Computed values

When the Hf$_{2}$ZrTiN$_{4}$ (11$\bar{2}$0) surface (space group R$\bar{3}$m) (slab thickness = 4.7 Å) is calculated with r2SCAN+rVV10, the E$_{surf}$ is 3.28 J/m2.

When the RuSn (110) surface (space group Pm$\bar{3}$m) (slab thickness = 4.5 Å) is calculated with DFT-PBEsol, the E$_{surf}$ is 1.44 J/m2.